First-principles data

polar orthorhombic (Pca21) HfO2 with Ti on 6.25% of the cation sites, (111) film at +1% biaxial strain, one quasi-random Hf30Ti2O64 cell, single domain, axis 1 the long one and 3 along the polarization as counted from fluorite by r2SCAN (remark: not checked against measurements) -> piezoelectric tensor element e33 -1.76 C/m², piezoelectric tensor element e31 -3.41 C/m², piezoelectric tensor element e32 -2.09 C/m², piezoelectric tensor element e15 -0.63 C/m², piezoelectric tensor element e24 0.52 C/m²
Hf₀.₅Zr₀.₅O₂:Pb (Pca2₁, 9.38% cation-site substitution, 4.69% of O sites vacant for charge balance), stress-free, one Zr₁₅Hf₁₄Pb₃O₆₁ SQS, monodomain, 1 = long axis, 3 = polarization direction with fluorite as the nonpolar reference by LDA (remark: not checked against measurements) -> piezoelectric tensor element e33 -1.76 C/m², piezoelectric tensor element e31 -1.23 C/m², piezoelectric tensor element e32 -2.17 C/m², piezoelectric tensor element e15 -0.16 C/m², piezoelectric tensor element e24 0.67 C/m²
wurtzite AlN with Be on 25% of the cation sites and Ti on 25% of the cation sites, stress-free, one quasi-random Al24Be12Ti12N48 cell, single domain by HSE06 (remark: not checked against measurements; linear only in small strains) -> piezoelectric tensor element e33 2.43 C/m², piezoelectric tensor element e31 -0.24 C/m², piezoelectric tensor element e15 0.05 C/m², effective piezoelectric stress coefficient e31,f of a clamped film -1.78 C/m²
Zn and Sn co-doped wurtzite GaN (8.33% and 8.33% of cation sites, respectively), unstressed single-domain crystal, disorder represented by a single Ga₄₀Zn₄Sn₄N₄₈ quasirandom cell by r²SCAN+rVV10 (remark: not checked against measurements) -> piezoelectric tensor element e33 0.92 C/m², piezoelectric tensor element e31 -0.49 C/m², piezoelectric tensor element e15 -0.33 C/m², effective piezoelectric stress coefficient e31,f of a clamped film -0.73 C/m²
boron-doped wurtzite Al₀.₆₇Sc₀.₃₃N (8.33% of cation sites), unstressed single-domain crystal, disorder represented by a single Al₂₈Sc₁₆B₄N₄₈ quasirandom cell by PBEsol (remark: not checked against measurements) -> piezoelectric tensor element e33 2.34 C/m², piezoelectric tensor element e31 -0.85 C/m², piezoelectric tensor element e15 -0.25 C/m², effective piezoelectric stress coefficient e31,f of a clamped film -2.53 C/m²
wurtzite AlN with Zn on 8.33% of the cation sites and Zr on 8.33% of the cation sites, (0001) film at +1% biaxial strain, one quasi-random Al40Zn4Zr4N48 cell, single domain by r²SCAN+rVV10 (remark: not checked against measurements) -> piezoelectric tensor element e33 1.98 C/m², piezoelectric tensor element e31 -0.59 C/m², piezoelectric tensor element e15 -0.26 C/m², effective piezoelectric stress coefficient e31,f of a clamped film -1.36 C/m²
Si/C co-substituted wurtzite AlN (2.08% of cation sites Si, 2.08% of anion sites C), unstressed single-domain crystal, disorder represented by a single Al₄₇SiCN₄₇ quasirandom cell by LDA (remark: not checked against measurements) -> piezoelectric tensor element e33 1.65 C/m², piezoelectric tensor element e31 -0.66 C/m², piezoelectric tensor element e15 -0.36 C/m², effective piezoelectric stress coefficient e31,f of a clamped film -1.16 C/m²
orthorhombic Pca2_1 ZrO₂ with Ga and Sc on 6.25% and 6.25% of the cation sites and compensating V_O on 3.12% of the O sites, stress-free, one Zr₂₈Ga₂Sc₂O₆₂ SQS, monodomain, 1 = long axis, 3 = polarization direction with fluorite as the nonpolar reference by PBEsol (remark: not checked against measurements; the polar phase is strongly distorted; functionals disagree widely) -> piezoelectric tensor element e33 -2.19 C/m²
polar o-phase of ZrO₂ (Pca2_1) with Si substituting 6.25% of the cations and 3.12% of the O sites left vacant without charge compensation, stress-free, one Zr₃₀Si₂O₆₂ SQS, monodomain, 1 = long axis, 3 = polarization direction with fluorite as the nonpolar reference by LDA (remark: not checked against measurements) -> piezoelectric tensor element e33 -1.40 C/m², piezoelectric tensor element e31 -0.77 C/m², piezoelectric tensor element e32 -1.07 C/m², piezoelectric tensor element e15 -0.02 C/m², piezoelectric tensor element e24 0.81 C/m²
wurtzite Al₀.₇₅Sc₀.₂₅N:Si with 6.25% cation-site substitution and 2.08% of cation sites vacant for charge compensation, (0001) monodomain film, in-plane biaxial strain 0%, a single quasi-random Al₃₂Sc₁₂Si₃N₄₈ configuration by PBEsol (remark: not checked against measurements) -> piezoelectric tensor element e33 2.36 C/m², piezoelectric tensor element e31 -0.61 C/m², piezoelectric tensor element e15 -0.29 C/m², effective piezoelectric stress coefficient e31,f of a clamped film -1.88 C/m²
Pca2₁ HfO₂ with 12.5% Ce on the cation sites, (001) film, +2% biaxial strain, Hf₂₈Ce₄O₆₄ SQS cell, single domain, axis 1 = long axis, axis 3 ∥ P (fluorite reference) by LDA (remark: not checked against measurements) -> piezoelectric tensor element e33 -2.22 C/m², piezoelectric tensor element e31 -2.13 C/m², piezoelectric tensor element e32 -1.53 C/m², piezoelectric tensor element e15 -0.35 C/m², piezoelectric tensor element e24 0.56 C/m²
wurtzite GaN doped with 16.7% Sc on the cation sites, with the dopants aligned in continuous columns along the c axis, fully relaxed Ga₄₀Sc₈N₄₈ supercell, single-domain by r²SCAN+rVV10 (remark: not checked against measurements) -> piezoelectric tensor element e33 1.21 C/m², piezoelectric tensor element e31 -0.49 C/m², piezoelectric tensor element e15 -0.30 C/m², effective piezoelectric stress coefficient e31,f of a clamped film -0.92 C/m²